Simulation summary

r²SCAN+SOC run on C8H5FO4 (space group P21/m) finished: VB spin splitting = 0.00 meV, k-linear spin-splitting coefficient of the valence band = 0.00 eV Å, spin-splitting energy ΔE (CB) = 0.00 meV, CB spin-splitting coefficient α = 0.00 eV Å
r²SCAN+SOC run on zinc oxysulphate (space group Cmcm) finished: VB spin splitting = 0.00 meV, k-linear spin-splitting coefficient of the valence band = 0.00 eV Å, spin-splitting energy ΔE (CB) = 0.00 meV, CB spin-splitting coefficient α = 0.00 eV Å
r²SCAN+SOC run on BaPb2SnBr8 (barium lead tin bromide) (space group P2/m) finished: VB spin splitting = 0.00 meV, k-linear spin-splitting coefficient of the valence band = 0.00 eV Å, spin-splitting energy ΔE (CB) = 0.00 meV, CB spin-splitting coefficient α = 0.00 eV Å
r²SCAN+SOC run on BiInS2 (bismuth indium sulfide) (space group P3m1) finished: VB spin splitting = 72 meV, spin-splitting energy ΔE (CB) = 290 meV, CB spin-splitting coefficient α = 1.7 eV Å